When a Ga atom (neighbours O at 1.82, 1.86 and 1.91 Å; H at 1.61 Å; nearest metal Ga at 3.06 Å; 1.61 Å from the defect) at an O vacancy with one H 3.6 Å away (charge -1; as H on metal; the missing O was bonded to 2 Ga and 1 Zn; the metals nearest to the vacant site are Ga at 1.5 Å, Ga at 1.6 Å, Zn at 2.1 Å, Ga at 3.2 Å and Ga at 3.2 Å) in a-Ga-Zn-O (cation ratio Ga:Zn = 2:1) is calculated with HSE06 ΔSCF on r2SCAN geometries (remark: not checked against measurements; a learned potential made the glass; metals trap two of the electrons; includes a lasting rearrangement of the glass; without the cell's charged background, about 0.2 eV higher per unit of positive charge), the core-electron binding energy shift ΔCEBE of Ga 2p from the Ga mean in the defect-free film is 0.17 eV.

When an In atom (neighbours O at 2.08, 2.11, 2.12, 2.12 and 2.15 Å; nearest metal Zn at 3.05 Å; 4.89 Å from the defect) at an O vacancy holding one H (charge 0; as H on metal; the missing O was bonded to 1 In, 1 Ga and 1 Zn; nearest metals Ga at 1.7 Å, Zn at 2.2 Å, In at 2.6 Å, Zn at 3.1 Å and Zn at 3.5 Å) in low-density amorphous InGaZnO$_{4}$ (5.53 g/cm³) is calculated with HSE06 on r2SCAN geometries (remark: not checked against measurements; a learned potential made the glass; this method's Ga and In couplings were 30 to 70% too small in two measured radicals; the isotropic part lacks core polarization; this form is never the stable one in HSE06), the Fermi contact term for ¹¹⁵In is 46.9 MHz, the principal value of A(¹¹⁵In) with the smallest magnitude is 45.0 MHz, the intermediate-magnitude principal value of the ¹¹⁵In hyperfine tensor is 45.5 MHz and the principal ¹¹⁵In hyperfine coupling constant of greatest magnitude is 50.1 MHz.

We ran DFT (r2SCAN) on AlAs (F-43m) (in tension along [210], other stresses relaxed) (remark: this method missed its lab check) and found that its ideal tensile strength (first maximum of the true stress) is 17.0 GPa and its normalised ideal strength σ$_{id}$/E is 0.167.

We ran RPBE//rev-vdW-DF2 on Al(iPr-amd)Cl2* → AlCl2* + iPr-amd* on Al-terminated NiAl(100) (iPr-amd: N,N'-diisopropylacetamidinate) (remark: this method puts whole depositions too far uphill) and found that its ΔE$_{rxn}$ (species adsorbed separately) is -0.90 eV.

When an In atom (bonded to 5 O and 1 H; to 6 O without the defect; 2.00 Å from the defect) at an O vacancy holding one H (charge +1; as H on metal; the missing O was bonded to 2 In and 1 Zn; nearest metals Zn at 2.0 Å, In at 2.1 Å, In at 2.5 Å, Zn at 2.8 Å and Zn at 3.2 Å) in a-In-Zn-O (cation ratio In:Zn = 1:5) is calculated with LAK on r2SCAN geometries (remark: such values missed their lab check, which had only other elements; a learned potential made the glass), the ¹¹⁵In quadrupolar coupling constant C_Q is -152 MHz.

We ran DFT (r2SCAN) on Ge-doped InSb (F-43m, 9.0×10²⁰ cm⁻³, 6.25% of In sites substituted) (neutral dopants in a periodic supercell, lattice constants fixed at the undoped r2SCAN+rVV10 values, without SOC) (remark: the same calculation in HSE06 missed its lab check; the sampled k-points may miss some valleys) and found that its optical gap widening in a charged cell of the undoped host with as many extra electrons and a uniform positive background is 1.145 eV, its optical effective mass m*$_{opt}$ of the dopant-free host with as many extra electrons and a uniform neutralizing background is 0.204 m0 and its unscreened plasma frequency of the undoped host with the same number of electrons in a jellium background is 2.47 eV.

We ran ωB97M-V/C-PCM//B3LYP-D4 on aq. H$_{2}$O$_{2}$ oxidation of Ge(SiH$_{3}$)$_{2}$(OH)-SiH$_{3}$ (Ge-Si bond, SiGe cluster model) (3 extra explicit H2O, [etchant] = 1 M, multistep oxidation pathway) (remark: this method missed its lab check; the change with temperature is unreliable; ωB97M-V's barriers for Ge and SiGe are far above those from measured etch rates) and found that its log10 k (Eyring, per bond, k in s⁻¹, 80 °C, 1 M etchant) is -1.4.

When an O atom (bonded to 2 In and 2 Ga at 1.89 to 2.31 Å) in a-In-Ga-O (cation ratio In:Ga = 1:1) (undefected host, quenched structure no. 8) is calculated with LAK on r2SCAN geometries (remark: such values missed their lab check; a learned potential made the glass; the sign means little, as η is near 1), the C_Q (e²qQ/h) of ¹⁷O is 2.90 MHz.

We ran r2SCAN with HSE06 band edges on substitutional I on the As site in luzonite AlGa$_{3}$As$_{4}$ (alloy with ordered site occupancies) and found that its (+2/0) thermodynamic transition level above the valence band edge is 1.38 eV and its (+2/0) thermodynamic transition level below the conduction band edge is 0.29 eV.

When substitutional N on an O site near the amorphous Al$_{2}$O$_{3}$/amorphous In$_{3}$GaZn$_{2}$O$_{8}$ interface (0.2 Å from interface 1 in a-Al$_{2}$O$_{3}$, coordinated by 3 Al) is calculated with hybrid DFT (HSE06) (remark: one site in one model), the integrated spin density in charge state +2 is 1 Bohr magnetons, the N–O bond length, the shortest bond of the N atom, in charge state +2 is 1.386 Å, the IAO partial charge on N (charge state +2) is -0.33 e and the peak single-atom spin from Hirshfeld population analysis, on N, in the +2 charge state is 0.65 Bohr magnetons.

When the reaction RhCl(CO)2* + Al* → Rh(CO)2* + AlCl* on Al/Rh-terminated RhAl(110) precovered with 15.8 Al per nm² (1.01 nm² surface supercell) is calculated with harmonic transition-state theory on r2SCAN+rVV10//rev-vdW-DF2 (remark: the same calculation in rev-vdW-DF2 missed its lab check on clean surfaces' barriers; the surface itself rearranges; a bond is so stretched that an adsorbate may be little more than its pieces; an adsorbed state may be short-lived; it may split as it lands; no saddle, as the path falls straight to the products; may be too fast, as any rise to the separated fragments isn't counted), the log10 of the forward rate coefficient in s⁻¹ per surface site at 200 °C, for unit coverages of the reactants is 13.0, the log10 of the forward rate coefficient in s⁻¹ per surface site at 300 °C, for unit coverages of the reactants is 13.1 and the log10 of the forward rate coefficient in s⁻¹ per surface site at 400 °C, for unit coverages of the reactants is 13.1.

When Au_1 on Ir(110) is calculated with RPBE (remark: the same calculation in r2SCAN+rVV10 missed its lab check on metal adatoms), the adsorption energy referenced to the isolated gas-phase atom (negative if bound) is -2.963 eV.

We ran HSE06 ΔSCF on an N atom (bonded to 1 Si at 1.94 Å and 3 Ga at 1.98 to 2.12 Å; 1.9 Å from the defect's centre; 0.6 Å into the GaN from the interface at the N face (000-1) of GaN) at a Si dangling bond (backed by three N) (charge +1; 0.6 Å into the amorphous Si3N4 from the interface at the N face (000-1) of GaN) in a stack of slab of GaN with Si$_{3}$N$_{4}$-covered polar faces (remark: atoms' shifts narrowly missed their lab check; one small model of the interface) and found that its defect-induced shift in the N 1s binding energy of the same atom is 1.84 eV.

We ran DD-r2SCAN on substitutional Pd on the Sn site in tetragonal rutile SnO$_{2}$ (total magnetization (μB): 1 for q = +1, 0 for q = 0) and found that its (+1/0) thermodynamic transition level above the valence band edge is 0.85 eV and its (+1/0) thermodynamic transition level below the conduction band edge is 3.14 eV.

When the band of the bend of SiH bonded to three Si (8 modes per cell) beside the reacting site before the step GaCl3(g) → GaCl2* + Cl* (at two bonded surface atoms (bare Si and bare Si)) on otherwise H-covered Si(110) (1.3 nm² cell) is calculated with DFT-PBEsol, the mean harmonic wavenumber weighted by IR intensity is 589 1/cm.

When the band of the O-H stretch of hydrogen-bonded OH bonded to Si (the higher in wavenumber of 2 such; one mode per cell) at the reacting site before the step Ge-O-H* + Hf(NMe2)4 → Ge-O-Hf(NMe2)3* + HNMe2 (earlier: GeCl4 binds at O-H and loses Cl as HCl, then H2O replaces the grafted group's Cl with OH, releasing HCl (three times)) on SiO$_{2}$(101) (α-cristobalite, 4.9 single silanols/nm²) (1.6 nm² supercell) is calculated with r2SCAN+rVV10 (remark: such values missed their lab check in r2SCAN+rVV10; rough for a hydrogen-bonded group), the anharmonic vibrational frequency in the Morse approximation is 3408 1/cm.

When the C interstitial near the Al$_{2}$O$_{3}$/4H-SiC(0001) interface (depth 4.0 Å in the amorphous Al$_{2}$O$_{3}$ from interface 2 with the C-face (000$\bar{1}$) 4H-SiC, bonds to 1 Al and 2 O when charged +2, to 5 Al when charged -4) is calculated with DFT (r2SCAN) (remark: one site in one model; the glass itself may hold the carrier; includes a wider rearrangement of the stack; the defect moves or rebonds away from this site; its depth differs with its charge; the same calculation in HSE06 missed its lab check), the ε(-3/-4) − E$_{VBM}$, 4H-SiC is 2.48 eV.

When N in an interstitial position adjacent to a Mo vacancy in monoclinic Mo$_{3}$Al$_{8}$ (C2/m) (Mo vacancy at the 4i site, β = 101°) is calculated with PBEsol + defect scattering theory (remark: not checked against measurements; only the initial slope, as a whole at.% may add far less; may not be converged with the cell's size; may not be converged with the k-points), the isotropic average of the dilute-limit defect resistivity per at.% is 4030 μΩ cm per at.%.

When a neutral In atom on Ge's site in clean Ge(111)-2×2 with adatoms (1.66 nm² cell) is calculated with rev-vdW-DF2//r2SCAN+rVV10 (remark: r2SCAN+rVV10 missed its lab check; may include the trapping of the dopant's carrier), the segregation energy from layer 6 to the adatom position, negative if favored is -0.91 eV, the energy of segregation from the sixth to the first (top) atomic layer at a site carrying an adatom, negative when favourable is -0.42 eV, the E$_{seg}$, 6th atomic layer → surface-layer 3-fold site, negative if favorable is 0.30 eV, the energy change on moving the atom from the sixth layer to the second layer is 0.07 eV and the segregation energy from the 6th to the 3rd atomic layer, negative if favorable is -0.13 eV.

We ran transition-state theory on ωB97M-V//r2SCAN+rVV10 on the ligand transfer F* + Si(CH3)4 → CH3* + SiF(CH3)3, which hands CH3 to a top Y atom (originally bonded to 8 F) on YF3(010) (1.66 nm² cell) (remark: r2SCAN+rVV10 missed its lab check on barriers) and found that its log10(rate/s⁻¹) per free site, from the gas at 1 Torr and 150 °C is -22.1, its log10(rate/s⁻¹) per free site, from the gas at 1 Torr and 250 °C is -17.8, its log10(rate/s⁻¹) per free site, from the gas at 1 Torr and 350 °C is -14.8, its log10 of the first-order rate constant in s⁻¹ for reaction of the adsorbed reactant at 150 °C is -15.6, its log10 of the first-order rate constant in s⁻¹ for reaction of the adsorbed reactant at 250 °C is -10.5 and its log10 of the first-order rate constant in s⁻¹ for reaction of the adsorbed reactant at 350 °C is -7.0.

When substitutional C on the O site plus added H near the a-SiO$_{2}$/a-InGaZnO$_{4}$ heterointerface (interface model 2) (at a depth of 6.6 Å in amorphous InGaZnO$_{4}$ from interface 1) is calculated with hybrid DFT (HSE06) (remark: one site in one model; includes a wider rearrangement of the stack; an unsure charge correction; the passivant doesn't stay bonded at the defect; its depth differs with its charge; not checked against measurements), the energy released on binding a free H atom, with the Fermi level at the valence-band maximum of amorphous InGaZnO$_{4}$ is 5.61 eV and the binding energy of H relative to a free H atom (positive if bound), Fermi level at midgap of amorphous InGaZnO$_{4}$ is 4.30 eV.

We ran rev-vdW-DF2 on the reaction Ni(EtCp)2* → Ni(EtCp)* + (EtCp)* on Ni/Si-terminated NiSi(111) precovered with 1.3 (EtCp) per nm² (1.54 nm² surface supercell) (remark: this method missed its lab check on clean surfaces' barriers; DFT didn't follow the whole path) and found that its transition-state energy relative to the adsorbed reactant is 1.38 eV and its E$_{a}$ of the reverse step, with the products adsorbed apart as the reference is 3.77 eV.

We ran DD-RSH-CAM on substitutional Sr on the Y site in rhombohedral YOF (remark: this charge state isn't settled) and found that its Sr–O nearest-neighbour bond length for charge +3 is 2.38 Å, its Sr off-site displacement, q = +3 is 0.16 Å, its Sr–O nearest-neighbour bond length for charge +2 is 2.37 Å, its Sr off-site displacement, q = +2 is 0.15 Å, its Sr–O nearest-neighbour bond length for charge +1 is 2.38 Å and its Sr off-site displacement, q = +1 is 0.09 Å.

We ran hybrid DFT (HSE06) on an interface-near V_Si beneath pseudomorphically strained Ge on Si(001) (depth 4.8 Å in Si (interface 1), site coordinated by 4 Si) (remark: one site in one model; this method missed its lab check) and found that its effective electron correlation energy, U_eff, of the defect in charge state -1 is 0.10 eV.